Calculated properties

* MgO (Fm-3m), As on O's site, neutral, 1 unpaired electron: DFT (r2SCAN) distance from As to Mg (the 6 nearest Mg) 2.33 Å, stretching force constant between As and Mg (the 6 nearest Mg) 9.7 eV/Å²